hydroxylated monoclinic HfO2 (-111) facet with 2.3 terminal OH and 2.3 μ-OH groups per nm², Hf atom (in ClHHfO; bonded to O and Cl, and to 2 O of the surface) of the adsorbed product of the step (O)2HfCl2* + H2O → (O)2HfCl(OH)* + HCl (earlier: HfCl4 binds at O-H and loses Cl as HCl, then the grafted group loses Cl as HCl to another O-H), 0.76 nm⁻² coverage by r2SCAN ΔSCF on r2SCAN+rVV10 geometries (remark: its lab check passed, but had no case like this; its calibration, in a metal, may not carry over; the product may have lower forms; less sure for a transition metal in a compound) => Hf 4f7/2 XPS peak position on a binding-energy scale zeroed at the adsorbate-free surface's vacuum level and calibrated with one measured line 21.76 eV
α-cristobalite SiO2(101) surface with 4.9 single silanol groups per nm², Hf atom (in Cl3H2Hf2O3; bonded to 2 O and 3 Cl) of the adsorbed product of the step Hf-O-H* + HfCl4 → Hf-O-HfCl3* + HCl (earlier: HfCl4 binds at O-H and loses Cl as HCl, then H2O replaces the grafted group's Cl with OH, releasing HCl (three times)), 0.61 nm⁻² coverage by PBEsol ΔSCF on r2SCAN+rVV10 geometries (remark: its lab check passed, but had no case like this; its calibration, in a metal, may not carry over; the product may have lower forms; less sure for a transition metal in a compound) => Hf 4f7/2 XPS peak position on a binding-energy scale zeroed at the adsorbate-free surface's vacuum level and calibrated with one measured line 22.59 eV